| compound | space group | case | functional | remark | result |
|---|---|---|---|---|---|
| RbKNaAgF$_6$ | F$\bar{4}$3m, cubic | - | r2SCAN meta-GGA | - | electronic DOS in a window of about ±0.2 eV centered on the Fermi energy 0.916 states/eV per atom |
| Ti$_2$Ag$_3$ | I4/mmm, tetragonal | - | SCAN+rVV10 | - | electronic DOS in a window of about ±0.2 eV centered on the Fermi energy 0.618 states/eV per atom; spin polarisation near the Fermi level 3.24 %; largest atomic spin magnetic moment 0.815 μB |
| BaMgAu | P$\bar{6}$2m, hexagonal | - | TM | doubtful: the cells may differ in a second way, such as a distortion that only some of them made, so their differences needn't come from the stated change | electronic DOS in a window of about ±0.2 eV centered on the Fermi energy 0.785 states/eV per atom |
| zirconium digermanide (ZrGe$_2$) | P6$_2$22, hexagonal | - | r2SCAN meta-GGA | - | electronic DOS in a window of about ±0.2 eV centered on the Fermi energy 0.389 states/eV per atom; Hill shear modulus 91.92 GPa; VRH-averaged elastic modulus E 219.9 GPa; C11 245.7 GPa; C12 50.28 GPa; C13 44.93 GPa |
| HfSn$_2$ | Cmcm, orthorhombic | strained +4.5% in shear between [001] and [010] | r2SCAN meta-GGA | - | electronic DOS in a window of about ±0.2 eV centered on the Fermi energy 0.345 states/eV per atom; energy difference ΔE with respect to the unstrained lattice 7.407 meV/atom; τ 2.191 GPa |
| Pb$_2$VO$_4$ | I4/mmm, tetragonal | - | r2SCAN meta-GGA | - | electronic DOS in a window of about ±0.2 eV centered on the Fermi energy 0.228 states/eV per atom; spin polarisation near the Fermi level 99.75 %; largest atomic spin magnetic moment 0.916 μB |
| antimony telluride (Sb$_2$Te$_3$) | R$\bar{3}$m, rhombohedral | biaxially strained by -1.5% in the (10$\bar{1}$0) plane | rev-vdW-DF2 | - | electronic DOS in a window of about ±0.2 eV centered on the Fermi energy 0.330 states/eV per atom; energy difference ΔE with respect to the unstrained lattice 2.002 meV/atom; mean in-plane normal stress in the tension-positive convention -0.622 GPa |
| Sc2TiC3 | P-3m1 | - | DFT (PBEsol) | - | electronic DOS in a window of about ±0.2 eV centered on the Fermi energy 0.508 states/eV per atom |
| TlBi$_2$ | P6/mmm, hexagonal | - | DFT-LDA | - | electronic DOS in a window of about ±0.2 eV centered on the Fermi energy 0.466 states/eV per atom; Fermi-surface average of v$_F$ 10.91 10⁵ m/s |
| ZnP2 | R3m | - | DFT-LDA | - | electronic DOS in a window of about ±0.2 eV centered on the Fermi energy 0.301 states/eV per atom; Fermi-surface average of v$_F$ 9.970 10⁵ m/s |
| In$_2$AlSb$_3$ | I4/mmm, tetragonal | - | rVV10 | - | electronic DOS in a window of about ±0.2 eV centered on the Fermi energy 0.606 states/eV per atom |
| Sc$_4$GeSe$_3$ | Cmmm, orthorhombic | - | optB88-vdW | - | electronic DOS in a window of about ±0.2 eV centered on the Fermi energy 0.469 states/eV per atom |